Calculated properties

| Crystal | Symmetry | Theory | Remark | Highest zone-center phonon [cm⁻¹] |
|---|---|---|---|---|
| La5Ga4 | C2/m, No. 12 | PBEsol | without LO-TO splitting | 191 |